PBEsol run on α-dilithium oxide, pressure: 4 GPa finished: calculated direct band gap = 5.330 eV
HSE06 run on Sn₄Si₄Te₉S₃ in P1 finished: calculated direct band gap = 1.603 eV
PBE run on ordered Hf₀.₇₅Zr₀.₂₅S₂ in I-42m finished: calculated direct band gap = 1.121 eV
HSE06 run on potassium lanthanum tin oxide (KLaSn₂O₆) in P4/mmm, +0.8% equibiaxial strain in (001) finished: calculated direct band gap = 3.611 eV
PBE0@PBE run on MgCdHfGeO6 in R3 finished: calculated direct band gap = 5.470 eV
HSE06 run on P-aurous bromide, +1.2% equibiaxial strain in (001) finished: calculated direct band gap = 2.283 eV
GW (G₀W₀@PBE) run on In2AlAs3 in I-4m2 finished: calculated direct band gap = 0.940 eV
HSE06 run on WO2, sheet finished: calculated direct band gap = 2.739 eV